Calculated properties

[r²SCAN+rVV10] weberite Na₂NiCrF₇ (remark: not the ground state): calculated width of the largest electronic gap close to E_F = 3.051 eV, calculated energy of the lowest unoccupied state relative to the highest occupied state = 3.051 eV
[r2SCAN] orthorhombic ordered In₀.₂₅Ga₀.₇₅P₀.₅As₀.₅ (Pmm2), Va(As)× defect (next to 4 Ga), vs. pure elements, 32 atoms/cell: energy of formation = 3.7 eV
[HISS] (100) tetragonal Fe₇Si surface (I4/mmm), 7.9 Å thick: N(E) within ~0.2 eV of E_F = 0.247 states/eV per atom, spin polarization P close to the Fermi level = -10.07 %, largest local magnetic moment (spin contribution) = 3.081 Bohr magnetons
[PBEsol+DMFT] monoclinic Zr₂CoRuSi₂ (C2/m): calculated band gap = 0.0 eV
[PBEsol] orthorhombic LiMgInO₃ (Imm2): lowest optical phonon frequency at Γ (imaginary shown as negative) = 168.2 cm⁻¹, relative permittivity ε_r (electronic contribution, averaged over directions) = 3.976, static refractive index n(0) averaged over directions = 1.994
[r²SCAN+SOC] orthorhombic ordered ZnS₀.₆₂₅Se₀.₃₇₅ (Pmm2), Ga(Zn) defect (site 4 of 5), 1/16 substitution (remark: doubtful: it includes the strain energy of another functional's geometry): substitution energy = 1.8 eV
[PET-OMAD-S (machine-learned potential)] orthorhombic Pt₈CuAg₃Ga₄ (Immm): v_t (polycrystal) = 1.681 km s⁻¹, elastic Debye temperature θ_D = 230.8 K
[PBEsol+D3] monoclinic Cd₅Zn₂Se₇ (Cm), As(Se) defect (site 1 of 7), 1/21 substitution: calculated width of the largest electronic gap close to E_F = 0.215 eV, calculated energy of the lowest unoccupied state relative to the highest occupied state = 0.000 eV
[LDA] (100) tetragonal SrCuZnGe₂ surface (P4/nmm), 8.6 Å thick (remark: doubtful): N(E) within ~0.2 eV of E_F = 0.489 states/eV per atom
[r2SCAN] Ge7Si7C2 (P1), Co substituting for Si (site 2 of 7), 1 in 14: unit cell dimension a = 3.653 Å, lattice constant b = 6.529 Å, c-axis length = 12.26 Å, mean shortest interatomic distance from the doping site = 1.967 Å, ΔV_atom/V_atom = -1.954 %
[PBEsol] TlNO2 (P3121): calculated band gap = 1.4 eV
[HSE06] rhombohedral KBiSTe (R3m): calculated width of the largest electronic gap close to E_F = 2.018 eV, calculated energy of the lowest unoccupied state relative to the highest occupied state = 2.018 eV
[r²SCAN+D4] KCu2BiCl6 (R-3), neutral K vacancy, 40-atom cell, from the pure elements (remark: doubtful: it includes the strain energy of another functional's geometry): energy of formation = 3.8 eV
[MACE-MPA-0+D3(BJ) (machine-learned potential)] cubic ordered Ca₃Si₀.₅Ge₀.₅O (Fm3̄m): K_0 = 63 GPa
[r2SCAN] rhombohedral Zn₃Ga₅ (R3̄m), Va(Ga)× defect (next to 2 Ga and 4 Zn), 32-atom simulation cell: mean outward displacement of first-shell atoms from the defect site = -0.145 Å, maximum host-atom displacement = 0.589 Å
[SevenNet-0 (machine-learned potential)] trigonal LaYSn₂Sb₂O₁₂ (P31m): V/N = 14 Å^3/atom
[r2SCAN] orthorhombic Sc₆Ag₅Sn (Immm): V/N = 20 Å^3/atom
[PBEsol] fcc copper: N(E) within ~0.4 eV of E_F = 0.296 states/eV per atom
[TASK] NbPt2 (I4/mmm), (110) surface, 11.9 Å film: work function = 4.4 eV
[r²SCAN+D3(BJ)-ATM] Sn4PtS8Se2 (Cm) (remark: doubtful): directional harmonic mean hole mass ⟨1/m_h*⟩⁻¹ = 0.645 m0
[PBEsol] (112̄0) trigonal MgPb₂SSe₂ surface (P3m1), 10.2 Å thick: valence band maximum below the vacuum level = 4.5 eV
[PBEsol] monoclinic ordered Cs₁.₅Rb₀.₂₅K₀.₂₅AuP (Cm): formation energy per atom = -0.5 eV per atom
[optPBE-vdW] tetragonal Ca₃MgIn₁₂ (P4/mmm), Mg(Ca)× defect (site 1 of 2), vs. pure elements, 32 atoms/cell (remark: doubtful: it includes the strain energy of another functional's geometry): energy of formation = 1.4 eV
[HISS] (100) orthorhombic Y₃GeTe₂ surface (Immm), 8.4 Å thick (remark: doubtful: it includes the strain energy of another functional's geometry): specific surface energy = 1.1 J/m2
[r²SCAN+rVV10] cubic LaMn₇O₁₂ (Im3̄), Va(O)× defect, vs. pure elements, 40 atoms/cell (remark: doubtful: it includes the strain energy of another functional's geometry): energy of formation = 4.4 eV
[AM05] hexagonal RbSnBi (P6₃mc), Al(Sn) defect, 1/8 substitution (remark: doubtful: the moment doesn't fit the electron count, so bands are partly filled on this k-mesh): total spin moment m_s of the cell = 0.778 Bohr magnetons, largest local magnetic moment (spin contribution) = 0.344 Bohr magnetons
[r2SCAN] (110) tetragonal ZrNb₃C₂N₂ surface (P4/mmm), 11.1 Å thick (remark: doubtful): N(E) within ~0.2 eV of E_F = 0.336 states/eV per atom
[PET-MAD-S 1.6 (machine-learned potential)] V₂GaC MAX phase, Ge(Ga) defect, 1/8 substitution: substitution energy = 0.2 eV
[PBEsol] Mg4SnGe3N8 (P1): directional harmonic mean hole mass ⟨1/m_h*⟩⁻¹ = 0.569 m0, ΔH_mix relative to MgGeN₂ (Pna21) and MgSnN₂ (Pna21) = 9.921 meV atom⁻¹
[HISS] tetragonal YInV₂O₈ (I4̄m2): average electron effective mass = 2.04 m0
[HSE06] (010) monoclinic Cd₃Se₂Te surface (Cc), 7.6 Å thick: specific surface energy = 0.2 J/m2
[HISS] Rh2CuAl3 (P4/mmm), (101) surface, 11.2 Å film: calculated band gap = 0.0 eV